Calculated properties

Compound & Symmetry & System & Functional & Remark & Result \\
\hline
In3Al2P4As & C2 & - & DFT-HSE06 & - & calculated energy gap 2.17 eV \\
Ag2CdGeS2Se2 & Fmm2 & - & PET-OMat-S (machine-learned potential) & - & average volume per atom 25.4 Å³/atom \\
Ta2NbVN4 & Pmm2 & P substituting for N (next to 1 Nb, 3 Ta and 2 V), 1 in 16 & MS1 & doubtful: it includes the strain energy of another functional's geometry & substitutional energy 2.64 eV \\
CdZnSe$_{2}$ & C2 & neutral vacant zinc site (site 1 of 3), 36-atom supercell, elemental reference states & r2SCAN+D3(BJ)-ATM & doubtful: it includes the strain energy of another functional's geometry & formation energy E$_{f}$ 3.76 eV \\
V$_{4}$Mo$_{4}$Cr(110) slab & I4/mmm & 6.4 Å thick film & DFT-PBEsol & - & E$_{surf}$ 3.00 J/m2 \\
paraelectric SbSI & - & neutral antimony self-interstitial, periodic cell with 24 atoms & r2SCAN+D3(BJ) & - & maximum host-atom displacement Δr$_{max}$ 1.693 angstrom \\
Hf$_{5}$Si$_{4}$ & P6$_{3}$/mcm & arsenic substitutional on silicon (8-fold site), 6.25% As doping & DFT-PBEsol & - & near-Fermi-level density of states (DOS, window half-width ≈ 0.4 eV) 0.405 states/eV per atom \\
UOS & P4/nmm & bromine substitutional on sulfur, 1/8 substitution & PBEsol+U & doubtful & near-Fermi-level density of states (DOS, window half-width ≈ 0.4 eV) 0.131 states/eV per atom; spin polarisation in the vicinity of the Fermi level 56.23 % \\
Ge$_{15}$Si & Fmm2 & gallium substitutional on germanium (site 4 of 5), 1/30 substitution & DFT-r2SCAN & - & calculated max. energy gap near E$_{F}$ 0.322 eV; calculated occupied-unoccupied gap 0.000 eV \\
Ca$_{5}$Al$_{4}$ & C2/m & tin substitutional on aluminum (next to 1 Al), 1/16 substitution & DFT-r2SCAN & - & substitutional energy -1.40 eV \\
Y3RuIn3Ge2 & P-62m & (10-10) surface, 12.5 Å film & DFT-r2SCAN & - & E$_{surf}$ 1.15 J/m2 \\
Rh4PdAl5 & P4/mmm & (110) surface, 6.3 Å film & SG4 & - & near-Fermi-level density of states (DOS, window half-width ≈ 0.2 eV) 0.550 states/eV per atom \\